Compound  Case  Theory  Remark  Stable charge state with the Fermi level at the valence band maximum of bixbyite In₂O₃ [e]
substitutional N on the O site near the amorphous Al₂O₃/bixbyite In₂O₃(001) interface  at a depth of 7.2 Å from interface 1 in bixbyite In₂O₃  r2SCAN meta-GGA  one site in one model; shallow levels aren't counted; the defect moves or rebonds away from this site; a more oxidized form may be more stable  5